DFT results

crystal	space group	system	theory	remark	result
HfB$_2$	P6/mmm	rhodium diffusion by exchange with a vacancy, substitutional on the Hf site, paired with V_Hf	r²SCAN	not checked against measurements; activation energies built on it missed their lab check	activation energy for migration within the (001) plane 4.88 eV; upper bound on the barrier to 3D long-range migration, E$_m$ 8.51 eV; peak energy of the highest impurity–vacancy exchange step, measured from the most strongly bound impurity–vacancy pair 2.30 eV
V$_2$N	P$\bar{3}$1m	migration of the indium interstitial	RPBE on r²SCAN geometries	not checked against measurements	activation energy for migration within the (001) plane 2.20 eV; upper bound on the barrier to 3D long-range migration, E$_m$ 2.97 eV; formation energy of the highest transition state for In migration, referenced to bulk In 9.70 eV
Ni$_2$Si	Pnma	rhodium diffusion by exchange with a vacancy, Ni-substitutional, in a pair with V_Ni, axes chosen so that c > a > b	PBEsol on r²SCAN geometries	not checked against measurements; activation energies built on it missed their lab check	activation energy for migration in the [010] direction 1.24 eV; upper estimate of the hopping barrier for two-dimensional migration within the (100) plane 1.73 eV; upper bound on the barrier to 3D long-range migration, E$_m$ 2.15 eV; peak energy of the highest impurity–vacancy exchange step, measured from the most strongly bound impurity–vacancy pair 1.18 eV
TaN	P$\bar{6}$2m	iron diffusion by exchange with a vacancy, substitutional on the Ta site, paired with V_Ta	r²SCAN	not checked against measurements; activation energies built on it missed their lab check	activation energy for migration in the [001] direction 3.59 eV; upper estimate of the hopping barrier for two-dimensional migration within the (001) plane 4.11 eV; upper bound on the barrier to 3D long-range migration, E$_m$ 5.08 eV; peak energy of the highest impurity–vacancy exchange step, measured from the most strongly bound impurity–vacancy pair 2.67 eV
VN	P-6m2	Sn migration by the interstitial mechanism	optB86b-vdW on r²SCAN geometries	not checked against measurements	activation energy for migration within the (001) plane 2.03 eV; formation energy of the highest transition state for Sn migration, referenced to bulk Sn 17.54 eV
RhSi	Pnma	migration of the iridium interstitial, lattice parameters b < a < c	r²SCAN	not checked against measurements	activation energy for migration in the [010] direction 1.31 eV; barrier to long-range 3D migration 2.37 eV; formation energy of the highest transition state for Ir migration, referenced to bulk Ir 4.19 eV; true interstitial energy above the ground-state configuration on a host lattice site 0.30 eV; diffusion barrier between interstitial sites, excluding paths that rest on a host atom's site 1.87 eV
Ta	Im$\bar{3}$m	diffusion of tantalum-site zirconium via tantalum vacancies, path: the lowest for long-range travel	PBEsol	-	migration barrier 0.81 eV
ZrN	Fm$\bar{3}$m	osmium diffusion by exchange with a vacancy, substitutional on the Zr site, paired with V_Zr	PBEsol on r²SCAN geometries	not checked against measurements; a structure wasn't relaxed in its final electronic state; activation energies built on it missed their lab check	barrier to long-range 3D migration 3.26 eV; peak energy of the highest impurity–vacancy exchange step, measured from the most strongly bound impurity–vacancy pair 3.29 eV
ScAl	Pm$\bar{3}$m	titanium diffusion by exchange with a vacancy, substitutional on the Sc site, paired with V_Sc	r²SCAN	not checked against measurements; the whole cell distorts, so it may depend on the cell's size; activation energies built on it missed their lab check	barrier to long-range 3D migration 1.75 eV; peak energy of the highest impurity–vacancy exchange step, measured from the most strongly bound impurity–vacancy pair 1.75 eV
Al3Sc	Pm-3m	Zr migration by the vacancy mechanism, starting from Zr on Al's site and a vacancy of Al, whose lowest pair has Zr moved to Sc's site	r²SCAN	not checked against measurements; an upper bound; activation energies built on it missed their lab check	barrier to long-range 3D migration 1.68 eV; peak energy of the highest impurity–vacancy exchange step, measured from the most strongly bound impurity–vacancy pair 0.88 eV
Al	Fm$\bar{3}$m	silver diffusion by exchange with a vacancy, substitutional on the Al site, paired with V_Al	RPBE on r²SCAN geometries	not checked against measurements	barrier to long-range 3D migration 0.60 eV; peak energy of the highest impurity–vacancy exchange step, measured from the most strongly bound impurity–vacancy pair 0.44 eV; solute–vacancy binding enthalpy at 0 K (positive when the pair is bound) 0.04 eV
Ta$_4$N$_5$	I4/m	migration of the manganese interstitial	RPBE on r²SCAN geometries	not checked against measurements	barrier to long-range 3D migration 4.27 eV; formation energy of the highest transition state for Mn migration, referenced to bulk Mn 6.10 eV